DFT results

Compound	Space group	Case	Theory	Remark	Result
AsCs2PSr2	No. 99	-	GGA-PBEsol	-	mean electron mass 0.23 m_e
Hg5MgSSe5	No. 8	-	HSE	-	mean distance from the Hg site to its 6 nearest neighbours 3.068 Å
SnGeS4	P21	-	HSE	-	calculated band gap 2.90 eV
copper aluminum gallium oxide (Cu2AlGaO4)	No. 164	(1,1) superlattice	GGA-PBEsol	-	energy of formation -1.77 eV/atom
BaYAgS3	Cmcm	-	PET-OMAD-S (machine-learned potential)	-	volume 23.4 Å³/atom
tantalum titanium molybdenum phosphide (TaTi2MoP4)	No. 25	-	GGA-PBEsol	-	volume 14.9 Å³/atom
MgThBr6	C2/m	-	rVV10	-	bulk modulus 21 GPa
intermetallic RhPt4Au4	No. 139	-	GGA-PBEsol	-	density of states within about 0.4 eV of the Fermi level 1.143 states/eV per atom; shear modulus (Hill average) 53.14 GPa; Young's modulus (Hill average) 148.1 GPa; elastic constant C11 320.1 GPa; elastic constant C12 159.3 GPa; elastic constant C13 211.5 GPa
MgPb2S2Se	No. 139	at 8 gigapascals	GGA-PBEsol	-	lowest optical phonon at the zone centre (negative if imaginary) 33.72 cm⁻¹
beryllium zinc sulfide (Be3Zn5S8)	No. 156	-	PET-OMat-S (machine-learned potential)	without LO-TO splitting	top optical phonon 601 cm-1
magnesium copper selenide (MgCuSe2)	No. 8	-	vdW-DF3-opt1	-	calculated band gap 0.00 eV
La4Na2OS11Ta2	No. 1	-	r²SCAN	-	lattice constant a 6.510 Å; lattice constant b 7.265 Å; lattice constant c 9.626 Å; density 4.859 g/cm³; mean distance to the nearest neighbour 2.480 Å; shortest distance from La to its first shell of neighbours 2.469 Å
CNTi8	No. 225	-	r2SCAN+SOC	-	density of states within about 0.2 eV of the Fermi level 1.221 states/eV per atom
orthorhombic silicon disulfide	-	-	HSE12s	-	calculated band gap 3.86 eV
NiAgIn2	P-3m1	-	GGA-PBEsol	-	volume 19.5 Å³/atom
potassium thallium fluoride (KTl3F4)	No. 6	-	GGA-PBEsol	-	volume 20.6 Å³/atom